r2SCAN run on Nb5O17Sr5 [Pnnm, no. 58], (010) face finished: WF = 3.55 eV
r2SCAN+U run on Cu11Nb6O26 [P-1, no. 2] finished: bulk elastic modulus = 81 GPa
r2SCAN+rVV10 run on ordered Mg0.25Hg0.25Cd0.5S [I-42m, no. 121] finished: ρ = 4.90 g/cm³, energy relative to the most stable decomposition products = 29 meV/atom, energy of cohesion = 3.04 eV per atom
G0W0 from r2SCAN run on Ti3Si [P63/mmc] finished: G0W0 electron lifetime at 2 eV = 3.4 fs, G0W0 electron inelastic mean free path at 2 eV = 0.8 nm, G0W0 electron inelastic mean free path at 5 eV = 0.3 nm, G0W0 hole lifetime at 2 eV = 3.2 fs, inelastic mean free path (IMFP) of 2 eV holes from G₀W₀ = 0.8 nm
r2SCAN run on Pd2InAs [P21/c], (110) surface finished: WF = 4.67 eV
rev-vdW-DF2 run on C2K2Pt [P-3m1, no. 164] finished: volume = 23.5 A^3/atom
r2SCAN run on InAlTe3 [Cc], (010) surface finished: surface formation energy = 0.33 J m-2
PBEsol run on O4SnZr [Cmmm, no. 65] finished: volume = 12.5 A^3/atom
r2SCAN run on Pm3Nb2N6 [I4/mmm], (103) surface finished: WF = 3.21 eV
r2SCAN+rVV10 run on SrCu4As2 [R-3m] finished: magnetic moment = 0.00 μB/atom
PBEsol run on Ca4LaTe5 [I4/mmm, no. 139] finished: volume = 31.4 A^3/atom
PBEsol run on Re2N [P63/mmc] finished: shear modulus G = 205 GPa, E = 530 GPa